thallium interstitial in hydrogenated silicon nitride glass (SiN:H), 20 at.% hydrogen, defect charge 0, energetically preferred site of each cell, arithmetic mean over cells by r2SCAN meta-GGA (remark: this method missed its lab check; the glass is a bond-switching model; the guest binds to a flaw of the glass in some cells) => NN distance around Tl 2.86 angstrom